{"formula": "MnSi2", "sg": "I4/mmm", "case": "wavelength: 633, thickness: 10", "xc": "r2SCAN meta-GGA", "C*": 4, "planar-surface αs [%]": 55, "visible light transmission (VLT) at 10 nm film thickness [%]": 23, "hyperbolic window width ΔE [eV]": 0.00, "reflectance difference between polarizations at 633 nm [points]": 5}